compound	symmetry	system	functional	remark	result
gaseous SiI(OMe)	-	name: iodo(methoxo)silicon	binary-encounter-Bethe (BEB) theory on Hartree-Fock orbitals with an ωB97M-V threshold	not checked against measurements	total electron-impact ionization cross section Q_ion(70 eV) 12.5 Å²; total electron-impact ionization cross section Q_ion(100 eV) 11.8 Å²; total electron-impact ionization cross section Q_ion(200 eV) 8.94 Å²; total electron-impact ionization cross section Q_ion(500 eV) 5.09 Å²; total electron-impact ionization cross section Q_ion(1000 eV) 3.05 Å²
polar Pca2₁ Hf₀.₅Zr₀.₅O₂ containing Zn on 3.12% of cation sites together with compensating O-site vacancies on 1.56% of O sites	-	(001) film, εxx = εyy = +2%, single SQS cell (Zr₁₆Hf₁₅ZnO₆₃)	r2SCAN+rVV10	not checked against measurements	cell length a 5.348 Å; unit-cell dimension along the b axis 5.139 Å; cell parameter c 5.019 Å
Nd-doped zinc-blende GaN (4.17% of cations replaced)	-	zero pressure, one Ga₄₆Nd₂N₄₈ SQS	r2SCAN+rVV10	not checked against measurements	cell length a 4.529 Å
YAG (YAG)	#230	Cuᵢ	r2SCAN	this charge state isn't settled	Bader charge on Cu for defect charge state q = +3 1.28 e
WCl₂(NH₂) + Cl⁻ channel of DEA to gaseous WCl₃(NH₂)	-	-	r2SCAN-D4//ωB97X-D3(BJ)	not checked against measurements	Eth (thermochemical, 0 K) 0.32 eV
loss of one Cl atom from adsorbed SiCl₃CH₃ to the surface, forming SiCl₂CH₃* and Cl*, on Si-terminated TaSi₂(101̄2)	-	-	harmonic transition-state theory on r2SCAN+rVV10//rev-vdW-DF2	the same calculation in rev-vdW-DF2 missed its lab check on barriers	log10 of the forward rate constant in s⁻¹ at 200 °C 5.1; log10 of the forward rate constant in s⁻¹ at 300 °C 6.3; log10 of the forward rate constant in s⁻¹ at 400 °C 7.2; log10(k_rev/s⁻¹) at 300 °C, per site at unit coverages -0.6; log10 of the reactive sticking probability at 300 °C -6.3
Pt(MeCp)Me3 adsorbed on chlorinated monoclinic HfO2(-111), with 2.3 terminal Cl and 6.9 bridging Cl per nm²	-	coverage 0.76 per nm², intact	ωB97M-V//r2SCAN+rVV10	not checked against measurements	electronic adsorption energy ΔE_ads, exothermic negative -0.72 eV
diamond cubic Si	Fd-3m	Fe on Si's site, net spin 3 μB at charge +1 and 4 μB at charge 0	DD-r2SCAN	the spin is unsure	configuration-coordinate difference ΔQ between the q = +1 and q = 0 equilibrium geometries 1.28 amu^½ Å; maximum atomic displacement between charge states +1 and 0 0.07 Å
alpha-iron	-	Co_{Fe}	RPBE	this method missed its lab check	Ω_rel 1.4 Å^3; dE_f/dε for biaxial strain in the (110) plane, tension positive -17 meV/%; ∂E_form/∂ε for [100] uniaxial loading with free lateral relaxation, tensile strain positive -5 meV/%
amorphous InGaZnO₄ quenched at 3 K/ps	-	Zn atom (bonded to 3 O; to 4 O without the defect; 1.77 Å from the defect) at an O vacancy (charge 0; the missing O was bonded to 1 Ga and 3 Zn; nearest metals Ga at 1.6 Å, Zn at 1.8 Å, Zn at 1.8 Å, Zn at 3.1 Å and Ga at 3.4 Å)	LAK on r2SCAN geometries	such values missed their lab check; a learned potential made the glass	⁶⁷Zn quadrupole coupling constant (C_Q) 21.5 MHz
gaseous Ta(SH)3⁺	-	doublet, cation of: tris(sulfanyl)tantalum	ωB97X-D3(BJ)	-	zero-point vibrational energy (ZPVE) 0.720 eV; lowest harmonic vibrational wavenumber 60 cm-1; max. harmonic vib. freq. 2665 cm-1
cubic ordered In₀.₇₅Al₀.₂₅As	#215	Zr_{In}, ordered alloy, under the most favorable growth conditions for the defect, Δμ_Zr = -2 eV and Δμ_In = 0 eV relative to the elemental phases	r2SCAN+rVV10 with HSE06 band edges	not checked against measurements	formation energy (charge +1, Fermi level at VBM) 1.09 eV; formation energy with the Fermi level at midgap 1.61 eV
Br in place of one Ir atom in the top plane of the stepped Ir(211) surface	-	Br relaxes off the site	rev-vdW-DF2	-	vertical offset of Br above the highest atoms of the clean substrate 1.60 Å; distance of Br from the ideal lattice position 2.28 Å; distance between Br and the closest Ir atom 2.49 Å; Bader charge of the bromine atom -0.20 e; greatest distance moved by a host atom 0.13 Å
MoOI₃ on tetragonal MoSi₂(112) with Si termination	-	-	detailed balance with unit sticking on r2SCAN+rVV10//rev-vdW-DF2	the same calculation in rev-vdW-DF2 missed its lab check on binding energies; some starts fell apart, so it may be short-lived	log10 k_des (s⁻¹) at 200 °C -26.4; log10 k_des (s⁻¹) at 300 °C -18.5; log10 k_des (s⁻¹) at 400 °C -12.9
2H-tungsten diselenide	-	Cl_{Se}, 2H polytype, at the measured lattice, charge +1, atom: W with 1 Cl at 2.47 Å and 5 Se at 2.51 to 2.53 Å, 2.5 Å from the defect	HSE06 ΔSCF on r2SCAN geometries	such values missed their lab check, which had only other elements	ΔBE(W 4f) vs. defect-free bulk 0.66 eV
bixbyite In2O3	Ia-3	N on O's site next to Si on In's site, charge +1, spin 1/2, on the In site with 6 O at a mean 2.19 Å, about C1 symmetry, nucleus: Si with 4 O at 1.68 to 1.69 Å, part of the defect, 2.82 Å from the atom with the most spin	HSE06	this charge is never the stable one; the isotropic part lacks core polarization	²⁹Si Fermi contact term 7.02 MHz; silicon-29 dipolar hyperfine coupling constant (A∥ − A_iso)/2 -0.32 MHz